Calculated properties

vdW-DF2 run on Au8Zn2Sn intermetallic (C2/m, no. 12) (remark: doubtful: it includes the strain energy of another functional's geometry) finished: E_f = 0.07 eV/atom
HISS run on ferropseudobrookite (FeTi2O5), (001) surface plane, 15.0 Å film finished: computed bandgap energy = 3.04 eV